DFT results

[HSE06] InSb, Si at the In position, each chemical potential set to the energy per atom of the pure element (remark: an unsure finite-size correction; not checked against measurements): formation energy with Fermi level in mid gap = 1.00 eV, most stable charge with Fermi level in mid gap = 1 e, formation energy with Fermi level at valence band top (charge +1) = 0.81 eV
[rev-vdW-DF2 with HSE06 band edges] romarchite (SnO), Re at the Sn position, each chemical potential set to the energy per atom of the pure element (remark: an unsure finite-size correction; not checked against measurements): formation energy with Fermi level in mid gap = 3.97 eV, most stable charge with Fermi level in mid gap = 1 e
[r²SCAN with HSE06 band edges] zinc-blende GeSi (F-43m), Cu on Si's site, with the pure elements as reservoirs (remark: not checked against measurements): formation energy with Fermi level in mid gap = 1.55 eV, most stable charge with Fermi level in mid gap = -1 e
[HSE06] AlSb, Zn at the Al position, each chemical potential set to the energy per atom of the pure element (remark: not checked against measurements): formation energy with Fermi level in mid gap = 0.21 eV, most stable charge with Fermi level in mid gap = -1 e, formation energy with Fermi level at valence band top (charge 0) = 0.89 eV, formation energy with Fermi level at valence band top (charge -1) = 1.09 eV
[rev-vdW-DF2 with HSE06 band edges] anatase TiO₂, Sb at the Ti position, each chemical potential set to the energy per atom of the pure element (remark: not checked against measurements): formation energy with Fermi level in mid gap = 4.85 eV, most stable charge with Fermi level in mid gap = 1 e
[r²SCAN+rVV10 with HSE06 band edges] α-GeSe (Pnma), Sb on Ge's site, with the pure elements as reservoirs (remark: not checked against measurements): formation energy with Fermi level in mid gap = 0.41 eV, most stable charge with Fermi level in mid gap = 1 e
[HSE06] hexagonal CdS, interstitial Cu atom, each chemical potential set to the energy per atom of the pure element (remark: a lower state may be missing; not checked against measurements): formation energy with Fermi level in mid gap = 0.46 eV, most stable charge with Fermi level in mid gap = 1 e, formation energy with Fermi level at valence band top (charge +1) = -0.65 eV
[rev-vdW-DF2 with HSE06 band edges] Ta3N5 (Cmcm), Br on N's site, on the 8f site with 3 Ta neighbours at a mean 2.01 Å, with the pure elements as reservoirs (remark: not converged with the cell's size; not checked against measurements): formation energy with Fermi level in mid gap = 1.25 eV, most stable charge with Fermi level in mid gap = 2 e
[r²SCAN with HSE06 band edges] beta-Si₃N₄, interstitial B atom, each chemical potential set to the energy per atom of the pure element (remark: a lower state may be missing; the guest may have taken a host atom's site; not checked against measurements): formation energy with Fermi level in mid gap = 5.33 eV, most stable charge with Fermi level in mid gap = 1 e
[HSE06] tetragonal TiBaO₃, W at the Ti position, each chemical potential set to the energy per atom of the pure element (remark: the perfect host is probably unstable at 0 K; a hybrid suits this metal reservoir poorly; not checked against measurements): formation energy with Fermi level in mid gap = 1.30 eV, most stable charge with Fermi level in mid gap = 2 e, formation energy with Fermi level at valence band top (charge +2) = -2.07 eV, formation energy with Fermi level at valence band top (charge +1) = 0.90 eV
[r²SCAN+rVV10 with HSE06 band edges] 2H-WSe₂ (P6₃/mmc), As at the Se position, each chemical potential set to the energy per atom of the pure element (remark: not checked against measurements): formation energy with Fermi level in mid gap = 1.08 eV, most stable charge with Fermi level in mid gap = -1 e
[rev-vdW-DF2 with HSE06 band edges] cubic Dy₂O₃, C at the O position, each chemical potential set to the energy per atom of the pure element (remark: the guest's 4f shell is frozen; not checked against measurements): formation energy with Fermi level in mid gap = 8.93 eV, most stable charge with Fermi level in mid gap = 2 e
[HSE06] ferroelectric TaLiO₃ (R3c), Si at the O position, each chemical potential set to the energy per atom of the pure element (remark: an unsure finite-size correction; not checked against measurements): formation energy with Fermi level in mid gap = -0.32 eV, most stable charge with Fermi level in mid gap = 6 e, formation energy with Fermi level at valence band top (charge +6) = -16.78 eV
[rev-vdW-DF2 with HSE06 band edges] GaN, As at the N position, each chemical potential set to the energy per atom of the pure element (remark: not converged with the cell's size; not checked against measurements): formation energy with Fermi level in mid gap = 3.77 eV, most stable charge with Fermi level in mid gap = 0.00 e
[rev-vdW-DF2 with HSE06 band edges] 2H-MoS2 (P63/mmc), Rh on Mo's site, with the pure elements as reservoirs (remark: not checked against measurements): formation energy with Fermi level in mid gap = 3.98 eV, most stable charge with Fermi level in mid gap = -1 e
[HSE06] alpha-quartz GeO₂, interstitial B atom, each chemical potential set to the energy per atom of the pure element (remark: a lower state may be missing; not converged with the cell's size; not checked against measurements): formation energy with Fermi level in mid gap = -1.12 eV, most stable charge with Fermi level in mid gap = 1 e, formation energy with Fermi level at valence band top (charge +1) = -4.05 eV